Calculations on an In atom (bonded to 6 O; 3.39 Å from the defect) at interstitial H (charge -1; as a hydroxyl; nearest metals In at 2.5 Å, Zn at 2.6 Å, In at 2.6 Å, Ga at 2.8 Å and Zn at 2.8 Å) in amorphous InGaZnO4 generated with a cooling rate of 3 K/ps with r2SCAN meta-GGA (remark: not checked against measurements; a learned potential made the glass; it may ionize in a larger cell; metals trap two of the electrons, and in HSE06 such forms are almost never as stable as charge +1; without the cell's charged background, about 0.2 eV higher per unit of positive charge; with the core hole its sign may differ) yield an In 1s XPS binding energy shift (initial-state approximation) referenced to the mean of all In sites in the defect-free film of 0.02 eV and a ΔEB(In 1s, initial state) with respect to the same site in the defect-free cell of -0.36 eV.